Compound & Symmetry & Method & Δn(ω→0) in the IPA & Static refractive index in the independent-particle approximation \\
\hline
Al5Nb3O12 & Cmcm, #63 & r²SCAN+rVV10 with independent particles and HSE06's gap, at long wavelengths & 0.663 & 2.43 \\